Calculated properties

compound; symmetry; system; theory; basal-plane ρλ [10⁻¹⁶ Ω m²]; out-of-plane (c-axis) ρλ product [10⁻¹⁶ Ω m²]
AsAlNSb; R3m; on the lattice of InAlNSb; GGA-PBEsol; 14.66; 13.12
HfMoC; P3m1, no. 156; -; GGA-PBEsol; 17.11; 21.36